Calculated properties

PBEsol+DMFT predicts that Ba incorporated on the Mg sublattice in VMgI4 (R-3m) (1-in-4 replacement) has a largest lasting magnetic moment of any d shell in the paramagnetic regime of 3.026 Bohr magnetons and a max. instantaneous d moment of 3.111 Bohr magnetons.

DFT-PBEsol predicts that Ga incorporated on the Ge sublattice (site 4 of 4) in SnGe2Te3 (Cm) (1-in-12 replacement) has a ΔE_sub of -0.20 eV.

DFT-HSE06 gives Y3PTe2(10-10) surface (P-3m1) (10.7 Å thick) a density of states within about 0.2 eV of the Fermi energy of 0.429 states/eV per atom.

r2SCAN+rVV10 predicts that PdLa2Ge2 (C2/m) has a density of states within about 0.4 eV of the Fermi energy of 0.537 states/eV per atom.

DFT-PBEsol predicts that the neutral S vacancy in Eu2O2S (P-3m1) (30 atoms per supercell) has a density of states within about 0.4 eV of the Fermi energy of 2.228 states/eV per atom, a degree of spin polarisation around EF of 99.99 %, a net spin magnetisation per cell of 74 Bohr magnetons and a maximum spin magnetic moment on a single atom of 6.157 Bohr magnetons.

r2SCAN+SOC predicts that Al2NbTa2 (P4/mbm) has a density of states within about 0.2 eV of the Fermi energy of 0.325 states/eV per atom.

DFT-r2SCAN predicts that Al2Zn2Au5(001) surface (C2/m) (15.5 Å thick) (remark: doubtful: the cells may differ in a second way, such as a distortion that only some of them made, so their differences needn't come from the stated change) has a surface energy γ of 0.70 J/m^2.

HSE06+D3 predicts that a 2D form of ScBr2I (C2/m) (layer count 2) has an ionization energy of 7.50 eV.

DFT-r2SCAN predicts that the neutral Ca vacancy in Pt4MgCa2Ge3 (C222) (30 atoms per supercell) has a density of states within about 0.4 eV of the Fermi energy of 0.455 states/eV per atom.

MACE-MPA-0 (machine-learned potential) gives Ni substituting for Cu (next to 4 Cr and 8 Pt) in CrPt4Cu3 (C2/m) (1 in 12) a ΔE_sub of 0.04 eV.

BLYP+D3 predicts that Al incorporated on the Cd sublattice (site 2 of 2) in Cd2Ba2As3 (C2/m) (1-in-12 replacement) (remark: doubtful: it includes the strain energy of another functional's geometry) has a ΔE_sub of -0.47 eV.

HSE12s gives Al5Co4Ir(101) surface (P4/mmm) (11.2 Å thick) a net magnetic moment μ of 0.53 Bohr magnetons per atom.

BEEF-vdW gives Ni2WMoV4 (Cmmm) a density of states within about 0.4 eV of the Fermi energy of 1.227 states/eV per atom.

DFT-r2SCAN predicts that a neutral Ni antisite on the Mn site in double perovskite NiMnSm2O6 (40 atoms per supercell) has a net spin magnetisation per cell of 57 Bohr magnetons and a maximum spin magnetic moment on a single atom of 4.877 Bohr magnetons.

DFT-r2SCAN gives Al substituting for Ge (next to 4 Ge and 4 Zr) in ZrAuGe2 (P4/nmm) (1 in 16) a density of states within about 0.4 eV of the Fermi energy of 0.422 states/eV per atom.

DFT-HSE06 predicts that Ge incorporated on the O sublattice (next to 3 Nb) in B-diniobium pentoxide (C2/c) (1-in-20 replacement) has an a of 12.84 Å, a b of 5.079 Å, a c-axis lattice parameter of 5.646 Å, a ⟨dNN⟩ (dopant site, 3-fold coordination) of 2.297 Å and a volume change per atom of 6.144 %.

rMS-RPBEl gives the (110) surface of ZrBi (P4/nmm) (11.2 Å film) a work function Φ of 3.92 eV.

DFT-HSE06 gives S incorporated on the P sublattice (site 3 of 5) in Al2In4P5As (Cm) (1-in-15 replacement) a computed maximum gap around the Fermi energy of 1.744 eV and a computed HOMO-LUMO gap of 0.000 eV.

DFT-HSE06 predicts that the (100) surface of Na2LiPSe4 (I-4) (10.7 Å film) has an average nearest-neighbor distance of 2.441 Å, a height difference between the highest and lowest nuclei in the film of 9.631 Å and a minimum atomic pair distance r_min of 2.176 Å.

DFT-PBEsol gives Tl2MnBr2Cl4 (I4/mmm) a density ρ of 5.518 g/cm³, an average nearest-neighbor distance of 2.546 Å, an a of 6.837 Å, a c-axis lattice parameter of 9.855 Å, an average nearest-neighbor distance for bromine atoms of 2.429 Å and an average nearest-neighbor distance for chlorine atoms of 2.244 Å.

DFT-r2SCAN gives Bi incorporated on the Ca sublattice in monoclinic CaGe2O5 (1-in-4 replacement) an a of 6.625 Å, a b of 8.853 Å, a c-axis lattice parameter of 6.953 Å, a ⟨dNN⟩ (dopant site, 7-fold coordination) of 2.520 Å and a volume change per atom of 2.534 %.

DFT-HSE06 predicts that Al7Rh8Sb (Cmmm) (pair arrangement: intermediate) (remark: doubtful: it includes the strain energy of another functional's geometry) has a pair association energy (negative favors association) of -0.909 eV.

rev-vdW-DF2 predicts that Mo incorporated on the W sublattice in CoWZrSi2 (I-4m2) (1-in-5 replacement) has a density of states within about 0.4 eV of the Fermi energy of 0.899 states/eV per atom, a degree of spin polarisation around EF of -17.52 %, a net spin magnetisation per cell of 5.261 Bohr magnetons and a maximum spin magnetic moment on a single atom of 0.798 Bohr magnetons.

DFT-r2SCAN gives YLa4Se5(110) surface (I4/mmm) (11.9 Å thick) a density of states within about 0.2 eV of the Fermi energy of 0.629 states/eV per atom.

AM05 gives Zr3TiVAg (I4/mmm) (remark: doubtful: it includes the strain energy of another functional's geometry) a formation energy per atom of 0.05 eV per atom.

DFT-r2SCAN predicts that MoNb2 (I4/mmm) has a density of states within about 0.2 eV of the Fermi energy of 0.894 states/eV per atom and a Fermi-surface average of vF of 5.343 10⁵ m/s.

HSEsol gives Pb incorporated on the Mn sublattice in NaCl-type manganese mononitride (1-in-16 replacement) (remark: not the ground state) a density of states within about 0.4 eV of the Fermi energy of 0.217 states/eV per atom, a degree of spin polarisation around EF of 85.21 % and a maximum spin magnetic moment on a single atom of 3.892 Bohr magnetons.

DFT-r2SCAN predicts that O incorporated on the C sublattice (next to 6 V) in TaVCSi (P-3m1) (1-in-8 replacement) has an a of 3.102 Å, a c-axis lattice parameter of 12.02 Å, a ⟨dNN⟩ (dopant site, 6-fold coordination) of 2.123 Å and a volume change per atom of 0.310 %.

DFT (LDA) gives the (11-20) surface of Pb3SnS3Se (R3m) (6.3 Å film) (remark: doubtful: the cell's symmetry or starting geometry may have kept it from a lower structure) an ionization energy of 4.72 eV.

DFT-HSE06 gives the (11-20) surface of CaSb (R3m) (7.2 Å film) an electron affinity χ of 3.70 eV.

HSE12s gives Pb incorporated on the Pd sublattice in PdTiGe (P-62m) (1-in-9 replacement) a density of states within about 0.4 eV of the Fermi energy of 0.495 states/eV per atom.

DFT-HSE06 gives a neutral Br-on-Cl antisite in a sheet of ZrBrCl (36-atom cell) (remark: doubtful) an ionization energy of 4.30 eV.